Compound & Space group & Method & Θ$_D$ (elastic) [K] \\
\hline
Zr$_4$CN$_3$ & No. 10 & PBEsol & 670.0 \\
ZrTiWSi$_6$ & No. 3 & PBEsol & 621.7 \\
Au$_2$SiSb & No. 160 & PBEsol & 135.6 \\
Ti$_2$Pt & No. 139 & rev-vdW-DF2 & 357.2 \\